Calculated properties

Cu2In (space group Cmcm), +1.5% biaxial strain in the (001) plane by HISS => calculated E_gap 0.00 eV
magnesium zinc oxide (MgZn₄O₅) (space group I-4m2) by PBE0-1/3+SOC (remark: without LO-TO splitting) => highest-frequency Γ mode without LO–TO splitting 646 cm⁻¹
ScRuSi (space group P-62m) by DFT (PBEsol) => ρ(300 K) 92.8 uOhm cm
strontium palladium phosphide (SrPdP) (space group I4₁md), -1% [100] uniaxial strain by DFT (PBEsol) => V/N 20.9 Å³ per atom
cesium lanthanum mercury bromide (CsLaHgBr₆) (space group P312), 1 GPa by HSEsol => V/N 37.9 Å³ per atom
titanium boride (Ti₃B₂) (space group P4/mbm), constrained to the V₃B₂ lattice by HISS => average DOS within approximately ±0.2 eV of the Fermi level 0.663 states/eV per atom
zirconium tungsten tin selenide (ZrWSn₂Se₈) (space group C2/m) by DFT (PBEsol) => V/N 25.4 Å³ per atom
lanthanum nickel oxide (LaNiO₄) (space group P-1) by PET-OMat-S (machine-learned potential) => V/N 13.2 Å³ per atom